First-principles data

[DFT-LDA] BeTe [No. 166]: calculated band gap = 2.59 eV [experimental value: BeTe (F-43m): band gap = 2.8 eV (indirect)]
[r2SCAN+rVV10] Cd2Al [Cmmm]: density of states within about 0.2 eV of the Fermi energy = 0.305 states/eV per atom
[PBEsol+D3(BJ)] LaInAl₃ [No. 107]: volume per atom = 21.3 Å³/atom
[HSE] Zr₂VFe₃ [No. 166] (remark: doubtful): calculated band gap = 0.00 eV
[DFT-LDA] Al₂CF₂ [No. 164]: calculated band gap = 0.75 eV
[DFT-LDA] CsLiZnTe₂ [No. 119]: average high-frequency dielectric constant = 6.276, isotropically averaged refractive index n(λ → ∞) = 2.505, refractive index difference n_e − n_o = -0.244
[HSE] FrAu2CuS2 [C2/m]: calculated band gap = 2.19 eV
[r2SCAN+D3(BJ)-ATM] ScPt₂Al [No. 194]: ΔH_f = -1.26 eV per atom
[r²SCAN] CoSn₂ [No. 140] (remark: without LO-TO splitting): maximum zone-center phonon frequency (no LO-TO splitting) = 226 1/cm
[r²SCAN] Na₂Bi₂O₂SSe [No. 99], +1.5% uniaxial strain along [001]: calculated lowest direct bandgap = 1.716 eV
[PET-OMat-S (machine-learned potential)] HfCoV₂Ge₂ [No. 107]: volume per atom = 15.3 Å³/atom
[SOGGA11] Cs₃F₂Br [No. 164], -4.5% biaxial strain in the (10-10) plane: average high-frequency dielectric constant = 2.373, isotropically averaged refractive index n(λ → ∞) = 1.540